| formula | symmetry | system | functional | remark | result |
|---|---|---|---|---|---|
| inverse trirutile Cr₂TeO₆ | - | - | r2SCAN+U | - | m*_DOS,e 1.70 m_e; smallest vertical gap to the next band up among states near the conduction band edge 0.00 eV; electron effective mass in the lightest direction 0.85 m_e; m*_e along the heaviest axis 6.81 m_e; energy of the next band above the CBM at the same k-point, relative to the CBM 0.25 eV; hole density-of-states effective mass 5.58 m_e |
| rhombohedral CaTh₂N₂Se₂ | R-3m, #166 | temperature: 300 | Boltzmann equation in r2SCAN | - | BTE-calculated mean phonon thermal conductivity κ_ph at 300 K using the r²SCAN functional 10.14 W m-1 K-1; smallest principal value of the lattice thermal conductivity tensor at 300 K calculated with the r²SCAN functional 5.78 W m-1 K-1; maximum-to-minimum directional phonon thermal conductivity ratio at 300 K from the r²SCAN functional 2.1; mean phonon Γ/ω (r2SCAN, 300 K) 0.8 %; proportion of κ_L due to wave-like phonon tunnelling at 300 K (Boltzmann equation, r2SCAN) 1 % |
| hexagonal hafnium nickel beryllium silicide (Hf₂NiBeSi₂) | P-6m2, #187 | - | DFT-r2SCAN | - | hyperbolic bandwidth 0.00 eV; chroma C* 1; CIE 1976 lightness (L*) 71; redness (a*) 1; b* color value (+ yellow, − blue) 1; smallest principal plasma frequency ħω_p 3.81 eV |
| trigonal PtGa₄Ge₃Te₆ | P-3m1, #164 | - | r2SCAN+rVV10 | - | volumetric mass density 6.19 g/cm³; energy relative to the most stable decomposition products 46 meV/atom; atomization energy per atom 3.57 eV per atom |
| monoclinic rubidium bismuth tungsten oxide (RbBiW₂O₈) | C2/c, #15 | - | r2SCAN+rVV10 | - | volumetric mass density 7.95 g/cm³; energy relative to the most stable decomposition products -18 meV/atom; atomization energy per atom 5.82 eV per atom |
| tetragonal hafnium tantalum carbide (HfTaC₂) | P4/mmm, #123 | - | DFT-r2SCAN | - | net spin moment 0.00 μB per atom |
| RbLiSe | P4/nmm | - | r2SCAN, of the electrons alone | - | refr. index 1.945; birefringence Δn 0.047 |
| orthorhombic barium platinum rhodium nitride (Ba₂PtRhN₂) | Pmmm, #47 | - | DFT-r2SCAN | - | net spin moment 0.00 μB per atom |
| tetragonal Cu₃VSe₂S₂ | P-42m, #111 | temperature: 300 | Boltzmann equation in PET-OMat, on a structure that the potential relaxed and DFT didn't | - | proportion of lattice thermal conductivity due to interband phonon tunnelling at 300 K (Boltzmann transport, machine-learned interatomic potential) 2 %; four-phonon scattering fraction for heat-carrying phonons at 300 K (BTE, MLIP) 11 %; MLIP-BTE mean free path Λ_50 at 50% thermal conductivity accumulation at 300 K 79.6 nm |
| cubic lithium manganese rhodium phosphide (Li₄MnRh₆P₆) | Im-3m, #229 | - | a learned potential, at 300 K with vibrations, on a structure that the potential relaxed and DFT didn't | - | finite-temperature volume V at 300 K (MLIP, vibrations included) 13.45 Å^3/atom |
| trigonal tantalum aluminum carbide (Ta₂AlC) | P-3m1, #164 | - | DFT-r2SCAN | - | net spin moment 0.00 μB per atom |
| orthorhombic rubidium antimonide (RbSb) | P2₁2₁2₁, #19 | - | r2SCAN+rVV10 | - | net spin moment 0.00 μB per atom |
| cubic ordered K₀.₇₅Na₀.₂₅F | Pm-3m, #221 | - | DFT-r2SCAN | without LO-TO splitting | top zone-centre optical mode 253 cm-1 |
| RbKO | R-3m | - | DFT-HSE06 | - | calculated E_g^dir 3.27 eV |
| monoclinic Ca₃GeSe₂S₂ | Cm, #8 | - | DFT-r2SCAN | - | net spin moment 0.00 μB per atom |
| tetragonal Ti₃O₄F₄ | P-4m2, #115 | - | DFT-r2SCAN | - | E_form -3.44 eV per atom |